{"formula": "calcium metavanadate", "sg": "C2/m", "xc": "HSE06", "theoretical least direct gap [eV]": 4.65, "density [g/cm³]": 2.90, "energy above competing phases [meV/atom]": -30}
{"formula": "AlCuSe4Si", "sg": "I-4", "xc": "a search for surface states (r2SCAN)", "theoretical reach of empty surface states into the gap [eV]": 0.20, "theoretical reach of filled surface states into the gap [eV]": 0.51, "theoretical part of the gap that surface states fill [eV]": 0.71}
{"formula": "Cu5La2Pd5", "sg": "Cmmm", "case": "(011) face", "xc": "r2SCAN", "work function [eV]": 4.06}
{"formula": "Ge2Sb2Se5", "sg": "P-3m1", "xc": "the study of doping limits (r2SCAN+rVV10, against HSE06's band edges)", "n-type doping limit below the conduction-band bottom [eV]": 0.53, "p-type doping limit above the valence-band top [eV]": 0.04}
{"formula": "Au12Ba2Pd5", "sg": "R-3m", "xc": "r2SCAN", "volume [Å³/atom]": 19.5}
{"formula": "AsGaInP", "sg": "R3m", "xc": "r2SCAN", "Young's modulus [GPa]": 98}
{"formula": "Al2GdSi2", "sg": "P-3m1", "xc": "r2SCAN", "density [g/cm³]": 4.38, "energy above competing phases [meV/atom]": -11, "cohesive energy [eV/atom]": 4.52, "states at Fermi level [per eV per atom]": 0.34}
{"formula": "Nb2O5", "sg": "C2/m", "case": "(20-1) surface", "xc": "the study of adsorption in HSE06+D4 (starting from r2SCAN's structures)", "adsorption energy of OH by HSE06+D4 [eV]": 1.797}
{"formula": "Al12Na", "sg": "I4/mmm", "case": "(110) face", "xc": "r2SCAN", "surface energy [J/m2]": 0.80}
{"formula": "NZn2Zr4", "sg": "Fd-3m", "case": "(211) face", "xc": "r2SCAN+rVV10", "surface energy [J/m2]": 2.18}
{"formula": "F36NbY11", "sg": "P1", "xc": "r2SCAN", "bulk modulus [GPa]": 131}
{"formula": "Zr6In2N", "sg": "Fm-3m", "case": "interstitial O", "xc": "r2SCAN", "binding energy of one added O atom [eV]": 5.98, "volume that one added O atom takes up [Å³]": 0.3, "change of the cell's net moment with one O atom added [μB]": -7.96}
{"formula": "As3La4", "sg": "I-43d", "case": "(111) face", "xc": "PBEsol", "surface energy [J/m2]": 1.07}
{"formula": "Cd3STe2", "sg": "Imm2", "xc": "r2SCAN+rVV10", "net moment [μB/atom]": 0.00}
{"formula": "double perovskite barium magnesium tungstate", "sg": "Fm-3m", "case": "element: H", "xc": "r2SCAN", "theoretical band gap once filled with H [eV]": 3.13}
{"formula": "O48Ru15Sr16", "sg": "P-1", "case": "(001) face", "xc": "r2SCAN", "adsorption energy of whole H2 in r2SCAN [eV]": -0.10}
{"formula": "tialite (aluminium titanate)", "case": "(011) face", "xc": "r2SCAN+rVV10", "surface energy [J/m2]": 1.17}
{"formula": "Cs3F7Sr2", "sg": "I4/mmm", "xc": "r2SCAN", "electronic permittivity": 2.16, "lowest optical vibration at Γ [cm⁻¹]": 28, "highest vibration at Γ, with the longitudinal shift [cm⁻¹]": 411}
{"formula": "Al7O44ScTe16", "sg": "P1", "xc": "r2SCANh", "energy of formation [eV/atom]": -1.74}
{"formula": "Al16As31Ga16P", "sg": "Fmm2", "case": "(112) face", "xc": "r2SCAN", "surface energy [J/m2]": 0.80}
{"formula": "Fe3NbNi12", "sg": "Im-3m", "xc": "r2SCAN", "bulk modulus [GPa]": 215}
{"formula": "InScSe3", "sg": "Cmc2_1", "xc": "r2SCAN", "density [g/cm³]": 4.95, "energy above competing phases [meV/atom]": 65, "cohesive energy [eV/atom]": 4.07}
{"formula": "AsS2Sc3", "sg": "Immm", "case": "(010) face", "xc": "r2SCAN", "surface energy [J/m2]": 0.66}
{"formula": "Pd2SrZn3", "sg": "Cmcm", "case": "(100) face", "xc": "r2SCAN", "remark": "on (100), with the saddle 0.55 eV below the gas", "barrier to splitting gaseous H2S in r2SCAN [eV]": 0.00}